Simulation summary

trigonal As2Ga2InP in No. 156, Zn on the In site, substituted fraction x = 1/4
functional: PBE+D3
remark: doubtful: it includes the strain energy of another functional's geometry
substitutional energy: -0.04 eV

inverse spinel magnesium gallium oxide in No. 74, Zn on the Ga site (6-fold site), substituted fraction x = 1/8
functional: MACE-MPA-0 (machine-learned potential)
substitutional energy: 2.21 eV